tetragonal KNbO3(001) thin film (space group P4mm) with platinum (001) top and bottom electrodes shorted together, 17 cation planes thick, ending in NbO2, fcc Pt strained to fit the film, abrupt single-domain model | r2SCAN+rVV10 (remark: not checked against measurements; sensitive to the k-mesh; carriers spilled into the film in r2SCAN+rVV10, so barriers and fields reflect a pinned band edge, not the interface) | out-of-plane E-field in the film (negative if depolarizing) -1.6 MV/cm
5-layer stack of MoS2 in AbA BcB CbC AcA CbC stacking, sites labeled bottom to top, uppercase for anions and lowercase for cations | DFT-LDA (remark: not checked against measurements; the LDA lacks long-range dispersion) | interlayer E_bind (per interface) 12.66 meV/Å^2
gaseous WO(OMe)2⁻, doublet, anion of: dimethoxooxotungsten | ωB97X-D3(BJ) | vibrational zero-point energy 2.303 eV
0.25 ML O(hcp)/Ru(0001)-(2×2), C atom (in C2H5Zn; bonded to 3 H and C) of the adsorbed product of the step ZnEt2 → ZnEt* + Et*, at a coverage of 0.99/nm² | r2SCAN ΔSCF on r2SCAN+rVV10 geometries (remark: not checked against measurements; the product may have lower forms; the hole is probably overscreened in this small cell) | ΔBE (C 1s, adsorbate-free surface WF added) vs. C bonded to 3 H and C in DEZn gas -0.90 eV | final-state (screening) part of the C 1s shift (relative to C bonded to 3 H and C in gaseous ZnEt2, after adding the adsorbate-free surface's work function) -1.59 eV
the gas-phase reaction GaHF2 → GaF2 + H | r2SCAN-D4//PBE0-D3(BJ) (remark: not checked against measurements) | bond dissociation enthalpy (BDE) at 298 K 324.5 kJ mol⁻¹
HgIn in R-3m, r2SCAN structure | LAK + Boltzmann transport with a constant mean free path (remark: not checked against measurements) | relative resistivity change in a transverse magnetic field (orbital effect, averaged over three axes, B times mean free path of 100 T nm) 1.1 % | relative resistivity change in a transverse magnetic field (orbital effect, averaged over three axes, B times mean free path of 1000 T nm) 28 % | longitudinal orbital MR (three-axis average, field × mean free path = 100 T nm) 0.63 % | longitudinal orbital MR (three-axis average, field × mean free path = 1000 T nm) 20 %
the reaction CH2NH* → CH2N* + H* on Ni/Si-terminated NiSi(111) | harmonic transition-state theory on rev-vdW-DF2 (remark: this method missed its lab check on barriers) | base-10 logarithm of the forward reaction rate constant in s⁻¹ at 200 °C -0.6 | base-10 logarithm of the forward reaction rate constant in s⁻¹ at 300 °C 1.9 | base-10 logarithm of the forward reaction rate constant in s⁻¹ at 400 °C 3.6 | log10(k_rev/s⁻¹) at 300 °C, per site at unit coverages 0.4 | log10 of the reactive sticking coefficient at 300 °C 0.0
amorphous indium gallium oxide with an atomic In:Ga ratio of 1:5, Ga atom (bonded to 4 O; 3.81 Å from the defect) at an O vacancy (charge 0; the missing O was bonded to 3 Ga; nearest metals Ga at 1.5 Å, Ga at 1.6 Å, Ga at 2.3 Å, In at 3.1 Å and Ga at 3.4 Å) | HSE06 on r2SCAN geometries (remark: such values missed their lab check; a learned potential made the glass) | NQCC C_Q for Ga-71 -23.0 MHz
gas-phase dissociative electron attachment e⁻ + GaMe2(NiPr2) → GaMe2 + NiPr2⁻ | PBE0-D3(BJ)//ωB97X-D3(BJ) (remark: not checked against measurements) | minimum energy thermochemically required for the reaction at 0 K 2.56 eV
amorphous InGaZnO4, O atom (of a hydroxyl; neighbours Ga at 1.88 Å (which has 4 O), Zn at 2.27 Å (5 O); H at 0.983 Å; 0.98 Å from the defect) at interstitial H (charge -1; as a hydroxyl; nearest metals Zn at 2.2 Å, Ga at 2.4 Å, Ga at 2.6 Å, In at 2.7 Å and Ga at 3.1 Å) | LAK on r2SCAN geometries (remark: such values missed their lab check; a learned potential made the glass; the structure isn't a minimum in HSE06; metals trap two of the electrons, and in HSE06 such forms are almost never as stable as charge +1; includes a lasting rearrangement of the glass) | ¹⁷O quadrupolar coupling constant C_Q 5.62 MHz | electric field gradient asymmetry parameter 0.85
one He atom on free-standing graphene with a 21.8° tilt boundary of pentagons and heptagons | RPBE-D3(0) on r2SCAN+rVV10 geometries (remark: r2SCAN+rVV10 missed its lab check on the few such cases measured; partly strain, at r2SCAN+rVV10's lattice constant) | energy at the top of the permeation barrier, measured from the gas-phase level 5.73 eV | penetration barrier relative to the physisorption minimum 5.75 eV
Me-amd adsorbed on Al/Ni-terminated NiAl(110) precovered with 12.8 Al per nm², 0.94 nm² cell, Me-amd: N,N'-dimethylacetamidinate | rev-vdW-DF2 | ΔWF on adsorption -0.80 eV | maximum harmonic vibrational wavenumber of the adsorbate 3003 cm⁻¹